{"compound": "Li8NiPd3Si4", "space_group": "P-43m", "system": "(110) surface, no spin", "method": "r²SCAN", "surface energy [J/m^2]": 1.02}
{"compound": "Ru3TaC", "space_group": "#221", "system": "(100) slab", "method": "r²SCAN+rVV10", "surface energy [J/m^2]": 2.21}
{"compound": "SnIr", "space_group": "#189", "system": "(10-11) slab", "method": "r²SCAN", "surface energy [J/m^2]": 1.45}
{"compound": "Cu5Li2S5", "space_group": "#5", "system": "(42-3) slab", "method": "r²SCAN", "surface energy [J/m^2]": 0.48}
{"compound": "HfY2S5", "space_group": "#62", "system": "(011) slab", "method": "r²SCAN+rVV10", "surface energy [J/m^2]": 0.86}
{"compound": "Zn2GeSiAs4", "space_group": "#82", "system": "(211) slab", "method": "r²SCAN", "surface energy [J/m^2]": 0.85}
{"compound": "Re2GeSi", "space_group": "#187", "system": "(10-12) slab", "method": "r²SCAN", "surface energy [J/m^2]": 2.21}
{"compound": "Ta2HfN", "space_group": "#129", "system": "(111) slab", "method": "r²SCAN", "surface energy [J/m^2]": 2.43}
{"compound": "Cs3P3O2F16", "space_group": "#2", "system": "(1-10) slab", "method": "r²SCAN+rVV10", "surface energy [J/m^2]": 0.16}
{"compound": "Ga4Si3P3N13", "space_group": "#218", "system": "(110) slab", "method": "r²SCAN", "surface energy [J/m^2]": 2.60}
{"compound": "ScLaP2O2N4", "space_group": "#15", "system": "(110) slab", "method": "r²SCAN", "surface energy [J/m^2]": 0.91}
{"compound": "HgCsBr3", "space_group": "#221", "system": "(100) slab", "method": "r²SCAN+rVV10", "surface energy [J/m^2]": 0.23}
{"compound": "Pb5Ca", "space_group": "#65", "system": "(151) slab", "method": "r²SCAN", "surface energy [J/m^2]": 0.35}
{"compound": "HgLiAsS4", "space_group": "#82", "system": "(211) slab", "method": "r²SCAN+rVV10", "surface energy [J/m^2]": 0.41}
{"compound": "Sr2Bi2ZnTi3O12", "space_group": "C2", "system": "(112) surface", "method": "r²SCAN", "surface energy [J/m^2]": 0.99}
{"compound": "CuAu-ordered GaCuS2", "space_group": "#115", "system": "(001) slab", "method": "r²SCAN", "remark": "may be polar", "surface energy [J/m^2]": 1.46}